Simulation summary

orthorhombic FrPdS₂ (Cmcm)
functional: HISS
density of states N(E) averaged over approximately EF ± 0.2 eV: 0.651 states/eV per atom

hexagonal Mg₃Pd₂Ag₃ (P-62m)
functional: AM05
density of states N(E) averaged over approximately EF ± 0.2 eV: 0.327 states/eV per atom

tetragonal LaAgAu₂ (I4/mmm), with the lattice vectors of LaRhAu₂
functional: WC+SOC
density of states N(E) averaged over approximately EF ± 0.2 eV: 0.641 states/eV per atom
average Fermi velocity: 4.508 10⁵ m/s

tetragonal MnOsAl (P4/nmm), -2% [100] uniaxial strain
functional: optB88-vdW
density of states N(E) averaged over approximately EF ± 0.2 eV: 0.847 states/eV per atom

anti-CdI2-type tantalum hemicarbide
functional: r²SCAN-L
density of states N(E) averaged over approximately EF ± 0.2 eV: 0.247 states/eV per atom

monoclinic CaNi₃ZnAl (P2/m)
functional: r²SCAN+SOC
density of states N(E) averaged over approximately EF ± 0.2 eV: 0.540 states/eV per atom

tetragonal Ta₃TiW₄ (P4/mmm)
functional: WC
density of states N(E) averaged over approximately EF ± 0.2 eV: 0.975 states/eV per atom

monoclinic GeSi₃C₆ (Cm), at 5 GPa
functional: DFT-LDA
density of states N(E) averaged over approximately EF ± 0.2 eV: 0.143 states/eV per atom

orthorhombic Hf₂Nb₂N₃ (Imm2), with the lattice vectors of Hf₂W₂N₃
functional: r²SCAN+SOC
density of states N(E) averaged over approximately EF ± 0.2 eV: 0.362 states/eV per atom

tetragonal CoNiZn₂ (P4/mmm)
functional: r2SCAN meta-GGA
density of states N(E) averaged over approximately EF ± 0.2 eV: 0.319 states/eV per atom
average Fermi velocity: 5.848 10⁵ m/s
near-EF spin polarization: -9.15 %
highest spin moment of any atom: 1.647 Bohr magnetons

orthorhombic Li₂Mg (Cmcm)
functional: r2SCAN meta-GGA
density of states N(E) averaged over approximately EF ± 0.2 eV: 0.453 states/eV per atom

tetragonal Ni₂CuPb (I4/mmm)
functional: MS2
density of states N(E) averaged over approximately EF ± 0.2 eV: 0.579 states/eV per atom
average Fermi velocity: 4.980 10⁵ m/s

tetragonal Ru₂Ni₃Ag (P4/mmm)
functional: vdW-DF2
density of states N(E) averaged over approximately EF ± 0.2 eV: 1.341 states/eV per atom

cubic CmPt₂ (Fd-3m)
functional: optB86b-vdW
density of states N(E) averaged over approximately EF ± 0.2 eV: 0.484 states/eV per atom
near-EF spin polarization: -0.42 %
highest spin moment of any atom: 6.679 Bohr magnetons

orthorhombic MnNiIrSn (Pmmm)
functional: DFT-LDA
density of states N(E) averaged over approximately EF ± 0.2 eV: 0.645 states/eV per atom
average Fermi velocity: 2.795 10⁵ m/s
near-EF spin polarization: -34.08 %
highest spin moment of any atom: 3.202 Bohr magnetons

trigonal Ti₂TaNbN₄ (P3m1)
functional: HSE06 hybrid DFT
density of states N(E) averaged over approximately EF ± 0.2 eV: 0.261 states/eV per atom

monoclinic SrCu₂Sn₂ (C2/m), ε = +2% along [001], all other strain components zero
functional: r²SCAN+D3(BJ)
density of states N(E) averaged over approximately EF ± 0.2 eV: 0.364 states/eV per atom
E_strain: 3.350 meV/atom
longitudinal stress in uniaxial tension (+) or compression (−): 2.546 GPa

rhombohedral Pt₃Cu₅ (R-3m)
functional: optB88-vdW
remark: doubtful
density of states N(E) averaged over approximately EF ± 0.2 eV: 0.456 states/eV per atom

orthorhombic CoBiS (Pmn2₁)
functional: DFT (PBEsol)
density of states N(E) averaged over approximately EF ± 0.2 eV: 0.452 states/eV per atom
Hill-averaged shear modulus GH: 64.04 GPa
Hill-averaged Young's modulus: 162.6 GPa
Poisson's ratio from the Hill-averaged bulk and shear moduli: 0.270
longitudinal wave speed cL in a polycrystal: 4.640 km/s
transverse acoustic velocity vT in polycrystalline form: 2.607 km/s

ZrTiRh (P4/nmm)
functional: DFT (PBEsol)
density of states N(E) averaged over approximately EF ± 0.2 eV: 0.707 states/eV per atom
Hill-averaged shear modulus GH: 60.96 GPa
Hill-averaged Young's modulus: 162.1 GPa
elastic stiffness constant C11: 235.3 GPa
elastic stiffness constant C12: 116.8 GPa
elastic stiffness constant C13: 132.2 GPa

tetragonal TaTiW₄Mo₂ (P-4m2)
functional: HSE06 hybrid DFT
density of states N(E) averaged over approximately EF ± 0.2 eV: 0.508 states/eV per atom

Sc2PtAg (P4/mmm)
functional: OFR2
remark: doubtful
density of states N(E) averaged over approximately EF ± 0.2 eV: 0.646 states/eV per atom

tetragonal Al₅N₄As (I-4m2)
functional: r²SCAN-L
density of states N(E) averaged over approximately EF ± 0.2 eV: 0.108 states/eV per atom

cubic SbRh₃ (Pm-3m)
functional: HSE06 hybrid DFT
density of states N(E) averaged over approximately EF ± 0.2 eV: 0.252 states/eV per atom
average Fermi velocity: 5.039 10⁵ m/s